{"formula": "reaction Mo(CH2CHCH2)Cp(CO)2* + O* → MoCp(CO)2* + CH2CH(CH2)O* on Mo(110) precovered with 9.1 O per nm²", "case": "1.75 nm² cell", "xc": "rev-vdW-DF2", "remark": "this method missed its lab check on clean surfaces' barriers; the barrier may be too high, as the path starts above the reactants' lowest state; the layer rearranges into a higher form than its reference, and a lower one may exist; the barrier may be too low, as DFT didn't follow the whole path; DFT didn't follow the whole path", "activation energy E_a (reference: reactants adsorbed separately) [eV]": 1.98}
{"formula": "adsorbed cyclo[CCHCHCHCHCH] on the Si-terminated Mo₅Si₃(110) surface", "xc": "r2SCAN+rVV10//rev-vdW-DF2", "remark": "the same calculation in rev-vdW-DF2 missed its lab check", "E_f (vs. CH₄(g), H₂(g)) [eV]": 6.98}
{"formula": "wurtzite BeO", "sg": "P63mc", "case": "vacancy of O, net spin 0 μB at charge +2 and 1 μB at charge +1", "xc": "DD-r2SCAN", "remark": "such values missed their lab check", "lattice relaxation energy in charge state +2, starting from the relaxed structure of charge state +1 [eV]": 2.09, "Huang–Rhys factor in charge state +2, starting from the geometry of charge state +1": 30, "energy of the effective phonon mode at charge +2, 1D configuration coordinate for the +2/+1 transition [meV]": 63, "lattice relaxation energy in charge state +1, starting from the relaxed structure of charge state +2 [eV]": 2.07, "Huang–Rhys factor in charge state +1, starting from the geometry of charge state +2": 26, "energy of the effective phonon mode at charge +1, 1D configuration coordinate for the +2/+1 transition [meV]": 73}
{"formula": "amorphous HfO₂ after 0.8 per nm² O-to-2 Cl replacements on the bare surface", "case": "recoil ejection of Cl from the surface, kick along the outward normal to the Cl atom, which has 2 Cl-Hf bonds to the surface and lies 0.44 Å below the highest atom, 1.19 nm² cell at 0 K, one trajectory after a recoil of 7.342 eV", "xc": "r2SCAN molecular dynamics", "remark": "the fragment may still share charge with the slab where its flight was stopped; a learned potential made the glass", "spin moment inside the atomic spheres of the chlorine at 74.79 fs [μB]": 0.00, "spin moment inside the atomic spheres of the chlorine at 89.89 fs [μB]": 0.16}
{"formula": "Ni3Al", "sg": "Pm-3m", "case": "He trapped at a vacancy of Ni", "xc": "r2SCAN", "remark": "not checked against measurements; run without spin, though r2SCAN would give the crystal moments", "base-10 logarithm of the number of vacancies per host atom needed to bind half of the helium atoms at 100 °C": -30.4, "base-10 logarithm of the number of vacancies per host atom needed to bind half of the helium atoms at 400 °C": -16.8, "base-10 logarithm of the number of vacancies per host atom needed to bind half of the helium atoms at 800 °C": -10.5}
{"formula": "bare (111)-oriented Rh", "case": "band of the bend of RhH bonded to 9 Rh and Si (mixed with the Si-Cl stretch of Cl bonded to Rh and Si; one mode per cell) at the reacting site before the step SiH2Cl* → SiH2* + Cl* (earlier: SiH2Cl2 dissociates at its bond to Cl), 1.0 nm² cell", "xc": "r2SCAN+rVV10", "remark": "not checked against measurements", "integrated IR absorption intensity per cell, polarised along the surface normal [km/mol]": 0.2}
{"formula": "α-quartz SiO₂", "case": "Liᵢ-Sn_Si associate, charge 0, spin 1/2, about C1 symmetry, nucleus: O with 1 Si at 1.60 Å, 1 Li at 1.86 Å and 1 Sn at 2.07 Å, 2.07 Å from the atom with the most spin", "xc": "HSE06", "site-projected net spin of p character (PAW sphere) [electrons]": 0.004}
{"formula": "A-type La₂O₃", "case": "Oᵢ-Zr_La associate, charge +1, on the O site with 6 La at 2.73 Å, atom: Zr with 6 O at 2.08 to 2.27 Å, part of the defect", "xc": "r2SCAN", "ground-state q_Bader(Zr) [e]": 2.57}
{"formula": "[Cd(H₂O)₇]²⁺(aq) + Br⁻(aq) ⇌ [CdBr(H₂O)₅]⁺(aq) + 2 H₂O", "xc": "r2SCAN-D4/SMD//B3LYP-D4 with 12 explicit outer waters", "remark": "the same calculation in ωB97M-V/SMD missed its lab check; the method's mean absolute error on like measurements is 2.9 log units", "log K for binding at 25 °C": 3.3}
{"formula": "wurtzite GaN", "case": "Sc_Ga-Ge_Ga associate, charge +1", "xc": "r2SCAN", "remark": "such values missed their lab check", "initial-state N 1s core-level shift (CLS, binding-energy scale) from pristine bulk for one atom in the shell 3.5 Å from the defect center, higher in value of the shell's 2 site classes [eV]": 0.48}
{"formula": "cubic InP", "sg": "#216", "case": "Hᵢ-B_In associate, charge -1, C3v symmetry, local vibrational mode: the 2nd highest of 7 found about its light atoms, a bend or wag of H across its bond to B, 2-fold degenerate", "xc": "PBEsol at r2SCAN's lattice", "remark": "the defect has a further local mode, which wasn't calculated", "harmonic frequency calculated in the 64-atom host supercell with one k-point [cm^-1]": 907}
{"formula": "non-crystalline In-Ga oxide of metal composition In:Ga = 1:2", "case": "O atom (bonded to 2 In and 1 Ga; 2.76 Å from the defect) at interstitial H (charge -1; as H on metal; nearest metals In at 1.8 Å, Ga at 1.9 Å, Ga at 2.6 Å, In at 2.7 Å and Ga at 3.2 Å)", "xc": "HSE06 on r2SCAN geometries", "remark": "such values missed their lab check; a learned potential made the glass; usually not the lowest form at this charge", "¹⁷O quadrupole coupling C_Q (eQV_zz/h) [MHz]": 6.91}
{"formula": "gaseous Rh(PF3)2", "case": "name: bis(trifluorophosphine)rhodium", "xc": "G0W0@ωB97X-D3(BJ)//ωB97X-D3(BJ)", "remark": "not checked against measurements", "E_B of occupied level 19 (numbered from the HOMO, degenerate levels grouped) [eV]": 38.1, "E_B of occupied level 20 (numbered from the HOMO, degenerate levels grouped) [eV]": 39.6}
{"formula": "amorphous Nb2O5", "case": "reaction Nb-O + HF → Nb-F + H-O of one molecule with one Nb-O bond, at one 1.83 Å bond picked as typical, with the attacked Nb bonded to 5 O, and the leaving O to 2 Nb at an angle of 136° to the bond", "xc": "r2SCAN+rVV10", "remark": "a learned potential made the glass; the attacked bond doesn't fully break; a higher saddle may lie on the way", "theoretical E_LUMO − E_HOMO at Γ for the TS cell [eV]": 3.05}
{"formula": "non-crystalline In-Zn oxide of metal composition In:Zn = 5:1", "case": "In atom (bonded to 5 O; to 6 O without the defect; 3.68 Å from the defect) at interstitial H (charge -1; as H on metal; nearest metals In at 1.9 Å, In at 2.0 Å, In at 2.9 Å, In at 3.1 Å and In at 3.3 Å)", "xc": "LAK on r2SCAN geometries", "remark": "such values missed their lab check, which had only other elements; a learned potential made the glass; usually not the lowest form at this charge; includes a lasting rearrangement of the glass", "nuclear quadrupole interaction constant C_Q(¹¹⁵In) [MHz]": 347}
{"formula": "Ruddlesden-Popper Sr₅Ti₄O₁₃ supercell (2 f.u.) in which Sn replaces 1 of the Ti atoms", "case": "stress-free, space group P1, the ideal Ruddlesden-Popper cell's axes a ≤ b", "xc": "PBEsol", "remark": "not checked against measurements; functionals disagree on whether it's polar; the cell is polar, so this may be a frozen ferroelectric's response; includes local shifts around the defects", "ionic polarization P_ion (nominal charges) [μC/cm2]": 1.6}